First-principles data

r²SCAN+rVV10 run on Li3Tl3CdI8 [R-3m] finished: EFG tensor eigenvalue V_zz for Li = 0.00 ×10²¹ V/m², EFG tensor eigenvalue V_zz for Tl = -6.39 ×10²¹ V/m², asymmetry parameter of the electric field gradient at Tl = 0.08, EFG tensor eigenvalue V_zz for Cd = 0.72 ×10²¹ V/m², asymmetry parameter of the electric field gradient at Cd = 0.00